1. amorphous SiO2 film surface with an areal OH density of 4.1/nm², reaction [C11H19O2]* + Ru(tmm)(CO)3 → [C11H19O2]Ru(tmm)(CO)2* + CO (Ru(tmm)(CO)3 = tricarbonyl(trimethylenemethane)ruthenium) at a full inhibitor layer of 2,2,6,6-tetramethyl-3,5-heptanedione (enol) (bound by Hthd + OH* → C11H19O2* + H2O; 1.4 per nm²), A = 1.45 nm² per cell: optB88-vdW//r2SCAN+rVV10 (remark: not checked against measurements; an unconfirmed saddle; one patch of a glass that a learned potential made; the reference layer relaxed to a lower form; the slab has a lower form) apparent activation energy relative to the separated reactants 1.66 eV, reaction barrier from the adsorbed state 2.41 eV